With r²SCAN+D3(BJ), we obtain for Cu<sub>2</sub>S<sub>3</sub>SeSiZn (space group Cm) a conduction-band effective mass of 0.21 m0.

With SevenNet-l3i5 (machine-learned potential), we obtain for GeS<sub>3</sub>Sr (space group Pm-3m) a cell volume per atom of 22.7 A^3/atom.

Calculations on PdPt<sub>4</sub>Ti<sub>5</sub> (space group P4/mmm) with DFT (PBEsol) yield an electronic density of states near the Fermi level (within about 0.2 eV) of 1.036 states/eV per atom, a polycrystalline shear modulus in the Voigt-Reuss-Hill approximation of 87.50 GPa, a Young's modulus E in the Hill approximation of 230.4 GPa, an elastic modulus C<sub>11</sub> of 338.5 GPa, an elastic modulus C<sub>12</sub> of 118.5 GPa and an elastic modulus C<sub>13</sub> of 157.0 GPa.

With MS-PBEl, we obtain for the neutral V<sub>W</sub> defect in InO<sub>8</sub>ScW<sub>2</sub> (space group P-3m1) (36-atom supercell, referenced to the pure elements) (remark: doubtful: it includes the strain energy of another functional's geometry) a ΔE<sub>f</sub> of 3.01 eV.